wurtzite BeTe [P63mc], -0.75% biaxial strain in the (0001) plane
functional: HSEsol
computed smallest direct gap: 3.544 eV
experiment: unstrained BeTe (F-43m): smallest direct gap = 4.1 eV (298 K)

B1 In1 N1 P1 [P-6m2], 1 GPa
functional: GW (G₀W₀@PBE)
computed smallest direct gap: 1.067 eV